Computed values

Q: What does r2SCAN give for intermetallic PdAu4Sn (space group C2/m, #12)?
A: The mean Bader basin volume V_Bader of Pd is 16.4 Å3, the mean Bader basin volume V_Bader of Au is 18.6 Å3 and the mean Bader basin volume V_Bader of Sn is 16.5 Å3.

Q: What does r2SCAN give for Hf6In2N (hafnium indium nitride) (space group Fm-3m, #225)?
A: The mean Bader basin volume V_Bader of Hf is 18.2 Å3, the mean Bader basin volume V_Bader of In is 26.8 Å3 and the mean Bader basin volume V_Bader of N is 12.4 Å3.

Task: estimate the r2SCAN result for BaBi6O4(PO4)4 (space group P-1).
Answer: mean Bader basin volume V_Bader of Ba 22.1 Å3, mean Bader basin volume V_Bader of Bi 18.3 Å3, mean Bader basin volume V_Bader of P 2.8 Å3 and mean Bader basin volume V_Bader of O 14.6 Å3

Task: estimate the r2SCAN result for ordered Ni3As0.5P0.5 (space group Amm2, #38).
Answer: mean Bader basin volume V_Bader of Ni 10.3 Å3, mean Bader basin volume V_Bader of As 13.9 Å3 and mean Bader basin volume V_Bader of P 12.6 Å3